HgGaAlGeAs4(010) surface (Pc, No. 7); r2SCAN; surface energy: 0.50 J/m²
LaZnSi (P-6m2, No. 187); isotropic Eliashberg theory in r2SCAN; superconducting temperature by isotropic Eliashberg theory in r2SCAN: 2.3 K
Mg3B5C (P-62m, No. 189); r2SCAN; net moment: 0.00 μB per atom
Cs4BeBiAs (P21/m); HSE06; theoretical band gap: 1.38 eV
Pt2SnBi (P-6m2, No. 187); r2SCAN; net moment: 0.00 μB per atom
Sc2BS (R-3m, No. 166); r2SCAN; density: 3.36 g/cm³; energy above competing phases: 227 meV/atom; cohesive energy: 5.50 eV/atom; states at Fermi level: 0.48 per eV per atom
CuAu-ordered Ga0.5Al0.5N; TASK; theoretical excess of the least direct gap over the band gap in TASK: 0.00 eV
La2RuN3(010) surface (C2/c, No. 15); r2SCAN+rVV10; work function: 3.84 eV
GaAsSe (P-3m1); r2SCAN with spin-orbit coupling; band gap by r2SCAN with spin-orbit coupling: 0.00 eV
SrSeO3 (P2_1/m, No. 11); HSE06; theoretical least direct gap: 5.11 eV; theoretical band gap with spin-orbit coupling: 5.11 eV
Ba3HfNb4O15 (P4bm, No. 100); HSE06; theoretical band gap: 3.68 eV
HfGe4S6(0001) surface (R3c, No. 161); r2SCAN+rVV10; surface energy: 0.19 J/m²
Ti6Si2P (P-62m); phonons alone in r2SCAN, at 300 K; mean free path of electrons at 300 K in r2SCAN: 10.2 nm
AlGeO2N (Cc, No. 9), temperature: 300, bands: hse06, carriers: electrons, doping: 19; AMSET (r2SCAN's bands fitted to HSE06's, with spin-orbit coupling); mobility of electrons at 300 K by AMSET: 137 cm²/(V s); mobility of electrons at 300 K by AMSET along the second-best axis: 135 cm²/(V s); share of polar phonons in the pure crystal's scattering of electrons at 300 K: 68 %; rate at which polar phonons scatter electrons in the pure crystal at 300 K: 23.7 per ps; mobility with 10¹⁹ electrons per cm³ at 300 K by AMSET: 120 cm²/(V s); conductivity with 10¹⁹ electrons per cm³ at 300 K by AMSET: 191 S/cm
Pt2Ga2O7 (P2/m, No. 10); r2SCAN; net moment: 0.00 μB per atom
orthorhombic ZnSnN2(210) surface (Pna2_1, No. 33); r2SCAN; surface energy: 1.68 J/m²
LiAlW7Si13N28 (R3, No. 146); r2SCAN; bulk modulus: 107 GPa
Ti3Ta3N7 (R3, No. 146), wavelength: 633, thickness: 10; PBEsol, for the best-conducting or the mean polarisation (remark: above a zero of ε1 at 0.35 eV that is too damped to count); energy of the lowest plasmon for the best-conducting or the mean polarisation: 15.01 eV
CsInSb4(012) surface (Pnma, No. 62); r2SCAN+rVV10 (remark: perhaps lowered by a distortion); surface energy: 0.51 J/m²
B4O3N2 (Cm, No. 8); r2SCAN+rVV10; net moment: 0.00 μB per atom
Rb2CdZnP2 (Pmma, No. 51), temperature: 300; Boltzmann equation in PET-MAD, on a structure that the potential relaxed and DFT didn't; share of the lattice thermal conductivity that is tunnelling between modes at 300 K by the Boltzmann equation in a learned potential: 4.24 %; share of the heat-carrying phonons' scattering that is by four-phonon collisions at 300 K by the Boltzmann equation in a learned potential: 14.8 %; free path beyond which half of the heat is carried at 300 K by the Boltzmann equation in a learned potential: 12.9 nm; lattice thermal conductivity along a at 300 K by the Boltzmann equation in a learned potential: 1.30 W/(m K); lattice thermal conductivity along b at 300 K by the Boltzmann equation in a learned potential: 3.13 W/(m K); lattice thermal conductivity along c at 300 K by the Boltzmann equation in a learned potential: 2.61 W/(m K)
Tc5BeSi2(321) surface (I4/mcm, No. 140); r2SCAN; surface energy: 2.67 J/m²
Sr2Br3F13(01-1) surface (P-1, No. 2); r2SCAN; surface energy: 0.20 J/m²
HfTiNb2O6N2 (P-1, No. 2); DD-RSH-CAM with spin-orbit coupling; theoretical band gap: 3.64 eV